First-principles data

At the r2SCAN level, the Ti-Fe-Al compound Ti2FeAl3 (space group P6_3/mmc, #194) shows a product of resistivity and electron mean free path along the least favourable axis of 34.7 ×10⁻¹⁶ Ω m². At the r2SCAN+rVV10 level, C2H10N2OS3W (space group P21/c) shows a cohesive energy with SOC of 4.07 eV per atom. According to r2SCAN+U, CsCeCl4 (space group Cmcm) has a net spin moment of 0.00 μB/atom. According to r2SCAN+rVV10, EuN2H6Br2 (space group C2/m, #12) has a depth of the other spin channel's band edge below the valence band maximum of 4.22 eV and an E_CBM(opposite spin) − E_CBM of 0.14 eV.